Calculated properties

An interstitial Si atom in tetragonal lead(II) titanate was studied in DD-RSH-CAM (remark: a lower state may be missing; this method missed its lab check on levels), where its emission FWHM at 300 K for hole capture in charge state +3 equals 0.63 eV.
Within HSE06, interstitial Al in cubic Y2O3 (Ia-3) (remark: a lower state may be missing; this method missed its lab check on levels) is found to have an emission FWHM at 300 K for hole capture in charge state +2 of 0.65 eV.
Within DD-RSH-CAM, Pd incorporated on the Si sublattice in zinc-blende carborundum is found to have a photoluminescence linewidth at 300 K for recombination of a conduction-band electron with the defect in charge state +1 of 0.39 eV.
Interstitial Mg in YAG (Y3Al5O12) (Ia-3d) was studied in HSE06 (remark: a lower state may be missing; this method missed its lab check on levels), where its emission FWHM at 300 K for hole capture in charge state +1 equals 0.63 eV.